DFT results

compound	space group	system	theory	theoretical energy band gap [eV]
Hf4C3	#166	(11-20) slab, 6.5 Å film	HSE06	0.00
PuSi	#62	(001) slab, 8.4 Å film	GAM	0.00
Ir2Cu3	#166	(10-11) slab, 9.2 Å film	SOGGA	0.00
La2Ni2Au	#65	(100) slab, 7.8 Å film	GGA-PBEsol	0.00
Mg4RhNi	#123	(110) slab, 6.6 Å film	HSEsol	0.00
Hf2PSe	R3m	(11-20) surface, 5.4 Å film	HSE06	0.00
CsBr3	#166	(11-20) slab, 9.6 Å film	HSE06	2.96
Sr4RhAg	C2/c	(001) surface, 11.5 Å film	N12	0.00